{"compound": "aqueous cleavage of the Si-N bond of Si(OSi(OH)3)(OH)2-NHSiH3 (a cluster model of nitride with silica on it) by H3PO4", "system": "microsolvated by 3 extra waters, 1 mol/L etchant, associative route", "method": "r²SCAN-D4/SMD//B3LYP-D4", "remark": "this method missed its lab check", "reactant-complex free energy at 25 °C, referenced to the free reactants [kJ/mol]": 6.1, "first transition-state free energy referenced to the reactants at infinite separation (silicon–oxygen bond formation, 25 °C) [kJ/mol]": 19.8, "Gibbs energy of the addition intermediate at 25 °C measured from the isolated reactants [kJ/mol]": -9.9, "Gibbs free energy of TS2 (Si–N bond cleavage) relative to the separated reactants at 25 °C [kJ/mol]": 2.4, "Gibbs free energy change from the separated reactants to the product complex at 25 °C [kJ/mol]": -51.9}
{"compound": "β-Si3N4(0001) termination carrying 6.0 NH2 + 6.0 NH per nm²", "system": "reacted CO (turned into CH2NO (with NH2 from the slab, on Si)), coverage = 0.67/nm2", "method": "r²SCAN on r²SCAN+rVV10 geometries", "remark": "other products may be lower", "ΔVL on adsorption with respect to the adsorbate-free substrate [eV]": 0.25}
{"compound": "wurtzite GaN containing 33.3 at.% scandium relative to total cations", "system": "(0001) layer, +1% biaxial strain, one quasi-random Ga32Sc16N48 structure, lowest polarization-inversion path found with no constraint on the path, 48 formula units", "method": "HSE06 on r²SCAN+rVV10 geometries", "remark": "not checked against measurements", "ferroelectric switching barrier [meV per formula unit]": 74.9}
{"compound": "AlH(iPr-amd) adsorbed on Cu(111)", "system": "iPr-amd: N,N'-diisopropylacetamidinate", "method": "rev-vdW-DF2", "intra-adsorbate Al–H bond length [Å]": 1.77}